Simulation summary

| crystal | space group | case | method | remark | result |
|---|---|---|---|---|---|
| Rh7In3 | C2/m | - | r2SCAN | - | DOS near EF (about ±0.2 eV) 0.977 states/eV per atom |
| VCoSi | P63mc | - | HSE06 | - | DOS near EF (about ±0.2 eV) 0.160 states/eV per atom |
| FeIn2Se4 | I-4 | substitutional Cu impurity at the Fe site (Cu_Fe), 1 in 5 | r2SCAN+rVV10 | doubtful: it includes the strain energy of another functional's geometry | substitution energy 0.12 eV |
| SrCa5S6 | C2/m | - | PET-MAD-S 1.6+D3(BJ) (machine-learned potential) | - | bulk modulus B 60 GPa |
| WOBr2I2 | C2/m | S substituting for Br, 25% S | vdW-DF-cx | doubtful | DOS near EF (about ±0.4 eV) 0.537 states/eV per atom |
| NbV2Mo | P4/mmm | - | r2SCAN | - | average volume per atom 15.0 Å3/atom |
| ScSn3 | P63/mmc | - | PBEsol | - | E_form -0.34 eV/atom |
| Zr2Ni2Sb | - | (100) thin film, about 10 Å thick (on the ordered crystal's own axes), with Cu for the outermost Ni | r2SCAN | - | DOS near EF (about ±0.2 eV) 0.606 states/eV per atom |
| Ir4Zn5 | I4/mmm | - | PET-OMat-S (machine-learned potential) | - | C44 91.75 GPa; polycrystalline Poisson's ratio ν (Hill average) 0.322; longitudinal acoustic velocity (polycrystalline average) 4.395 km s⁻¹; vt (polycrystal) 2.252 km s⁻¹; Debye characteristic temperature from elastic data 310.4 K |
| CsIBr2 | R-3m | (10-10) slab, 11.1 Å film | HSE06 | - | ionization potential 6.57 eV |
| TaW6 | I4/mmm | - | PBEsol | - | DOS near EF (about ±0.4 eV) 0.397 states/eV per atom |
| HfCu2In | Fm-3m | (110) surface, 6.7 Å film | HSE06 | - | DOS near EF (about ±0.2 eV) 0.526 states/eV per atom |